DFT results

| formula | symmetry | method | mean interband ε2 from 800 to 2500 nm |
|---|---|---|---|
| Cu<sub>2</sub>Ag<sub>7</sub> | No. 12 | DFT-r2SCAN | 5.6 |
| HfNb4Mn5 | P4/mmm | DFT-r2SCAN | 19 |
| Ti<sub>2</sub>Rh<sub>3</sub>Pd<sub>3</sub> | No. 47 | DFT-r2SCAN | 35 |
| TiTeSe | C2/m | r2SCAN+rVV10 | 22 |
| LaNi<sub>3</sub>PdB | No. 191 | DFT-r2SCAN | 36 |
| WRuIr<sub>6</sub> | No. 123 | DFT-r2SCAN | 75 |
| SrCa<sub>3</sub>Si<sub>4</sub> | No. 25 | DFT-r2SCAN | 7.9 |
| Sr<sub>2</sub>ZnGe<sub>3</sub> | No. 69 | DFT-r2SCAN | 15 |
| Sr<sub>3</sub>Ag<sub>2</sub>Bi<sub>4</sub> | No. 12 | r2SCAN+rVV10 | 27 |
| GdMo<sub>2</sub>Al<sub>4</sub> | No. 139 | DFT-r2SCAN | 35 |
| CaPd14Bi | P4/mmm | DFT-r2SCAN | 55 |
| Li<sub>4</sub>La<sub>3</sub>Ge<sub>4</sub> | No. 71 | DFT-r2SCAN | 14 |
| MoMnAl<sub>2</sub> | No. 99 | DFT-r2SCAN | 14 |
| TiWZn | P4/nmm | DFT-r2SCAN | 42 |
| Pd4Zn3 | R-3 | DFT-r2SCAN | 37 |
| Mn<sub>2</sub>TiGa | No. 123 | DFT-r2SCAN | 40 |
| YAuGa2 | Cmcm | DFT-r2SCAN | 28 |
| HfZn<sub>2</sub>Ga<sub>2</sub> | No. 63 | DFT-r2SCAN | 35 |
| La<sub>3</sub>Cu<sub>2</sub>Sn<sub>4</sub> | No. 12 | DFT-r2SCAN | 27 |
| HfMn<sub>2</sub>B<sub>2</sub> | No. 139 | DFT-r2SCAN | 29 |
| Mg<sub>2</sub>RhAl<sub>4</sub>Ge<sub>2</sub> | No. 139 | DFT-r2SCAN | 13 |
| IrZnIn<sub>2</sub> | No. 194 | DFT-r2SCAN | 14 |
| La5Y3S8 | R-3m | DFT-r2SCAN | 5.5 |
| Sc2Co2Sn | Cmmm | DFT-r2SCAN | 25 |
| Ca<sub>3</sub>AuGe<sub>3</sub> | No. 12 | DFT-r2SCAN | 11 |
| LaIrSb | Pnma | DFT-r2SCAN | 23 |
| La2Te5 | Cmcm | r2SCAN+rVV10 | 7.3 |
| Sc<sub>4</sub>HfNi<sub>5</sub> | No. 123 | DFT-r2SCAN | 13 |
| Sc<sub>2</sub>Co<sub>3</sub>Al<sub>9</sub> | No. 63 | DFT-r2SCAN | 21 |
| CeNi<sub>2</sub>Al<sub>5</sub> | No. 71 | DFT-r2SCAN | 32 |
| TiVMn<sub>2</sub> | No. 123 | DFT-r2SCAN | 39 |
| Rh<sub>3</sub>SiB | No. 11 | DFT-r2SCAN | 44 |